DFT results

The reaction AlMe3 → AlMe2* + Me* (AlMe3 = trimethylaluminium) at a full inhibitor layer of aniline (bound by aniline + OH* → C6H6N* + H2O; 4.5 per nm²) on amorphous Al2O3 with 7.2 OH per nm² (1.11 nm² cell, gas at 10 Pa) was studied in transition-state theory on rev-vdW-DF2//r2SCAN+rVV10 (remark: not checked against measurements; from a constrained structure, not a true saddle; in the adsorbed product the ligand only bridges to the surface; one patch of a glass that a learned potential made; the product can fall back, so it assumes a further step that takes 1 s; the slab has a lower form; with estimated vibrations), where its log10 of the net rate per site in s⁻¹, ignoring competing reactions (150 °C) equals -36.3, its log10 of the net rate per site in s⁻¹, ignoring competing reactions (250 °C) equals -32.3 and its log10 of the net rate per site in s⁻¹, ignoring competing reactions (350 °C) equals -29.7.

Within r2SCAN+rVV10 on rescaled rev-vdW-DF2 geometries, carbon ingress at the (110) face of niobium (carbon at 1.6 atoms per nm², moving from its lowest energy minimum at depths up to 2.15 Å to its lowest at depths of 2.15 to 4.3 Å) is found to have an overall barrier (without zero-point energy) of 1.76 eV.

Within LAK on r2SCAN geometries, Si (Fd-3m) with Sb on 0.463% of the Si sites (2.3×10²⁰ cm⁻³) (periodic array of neutral dopants, at the undoped r2SCAN lattice, no spin-orbit coupling) (remark: the same calculation in HSE06 missed its lab check) is found to have a computed change in the band gap (undoped host with as many electrons in jellium) of -0.001 eV, an optical effective mass (undoped host with as many electrons in jellium) of 0.317 m_e and a unscreened plasma energy (undoped host with as many electrons in jellium) of 0.999 eV.

cyclo[CH(SiI3)CHCHCHCH](ads) → C5H5(ads) + SiI3(ads) over Si-terminated NbSi2 (10-12) was studied in RPBE//rev-vdW-DF2 (remark: not checked against measurements), where its reaction energy (each species adsorbed separately) equals -0.82 eV.